Within PBEsol, the band of the bend of SiH bonded to three Si (4 modes per cell) at the reacting site before the step BH3(g) + H* → BH2* + H2(g) (at a surface Si atom) on H-covered Si(001)-2×1 (2.4 nm² cell) is found to have an intensity-weighted band center in the harmonic approximation of 590 cm⁻¹.

Within ωB97X-D3(BJ), an intermediate species in the vapor-phase ligand exchange of Rh(CH2CHCH2)3 with BCl3 producing Rh(CH2CHCH2)2Cl and BCl2CH2CHCH2 (singlet, both breaking and forming bonds present) is found to have a S_rel (298 K, 1 bar, separated reactants as zero) of -183.9 J/(mol K) and a Hirshfeld fragment charge (first reactant) of 0.40 e.